Calculated properties

1. Mg3Al4Ge2 (P-62m): r²SCAN ε′(633 nm) -3.9, dielectric loss factor ε″ at 633 nm wavelength 46
2. cubic La12Ni6Al (Im-3): r²SCAN ε′(633 nm) -6.7, dielectric loss factor ε″ at 633 nm wavelength 17
3. tetragonal Sc5CoIn4 (P4/mmm): r²SCAN ε′(633 nm) 5.9, dielectric loss factor ε″ at 633 nm wavelength 16
4. hexagonal YMgRh (P-62m): r²SCAN ε′(633 nm) -3.5, dielectric loss factor ε″ at 633 nm wavelength 18
5. tetragonal Rh5ZnGa4 (P4/mmm): r²SCAN ε′(633 nm) 3.7, dielectric loss factor ε″ at 633 nm wavelength 16
6. tetragonal CsNaAu (I4/mmm): r²SCAN ε′(633 nm) -1.9, dielectric loss factor ε″ at 633 nm wavelength 1.6
7. tetragonal ErNiB4 (I4/mmm): r²SCAN ε′(633 nm) 1.3, dielectric loss factor ε″ at 633 nm wavelength 18
8. tetragonal CuAuZn2 (I-4m2): r²SCAN ε′(633 nm) -17, dielectric loss factor ε″ at 633 nm wavelength 20
9. tetragonal NbPdPtAl (P4mm): r²SCAN ε′(633 nm) -4.2, dielectric loss factor ε″ at 633 nm wavelength 16
10. cubic ScHfRuIr (F-43m): r²SCAN ε′(633 nm) -1.9, dielectric loss factor ε″ at 633 nm wavelength 16
11. orthorhombic ScZrPt4Si2 (Amm2): r²SCAN ε′(633 nm) 15, dielectric loss factor ε″ at 633 nm wavelength 22
12. orthorhombic ScPdCu (Cmcm): r²SCAN ε′(633 nm) -5.4, dielectric loss factor ε″ at 633 nm wavelength 13
13. Au4GaBi (C2/m): r²SCAN ε′(633 nm) -14, dielectric loss factor ε″ at 633 nm wavelength 25
14. tetragonal YHf3Pd12 (P4/mmm): r²SCAN ε′(633 nm) 34, dielectric loss factor ε″ at 633 nm wavelength 27
15. rhombohedral Ca3LaMg8 (R3m): r²SCAN ε′(633 nm) -14, dielectric loss factor ε″ at 633 nm wavelength 8.5
16. orthorhombic LaPd2Au2Zn (Cmmm): r²SCAN ε′(633 nm) -2.8, dielectric loss factor ε″ at 633 nm wavelength 14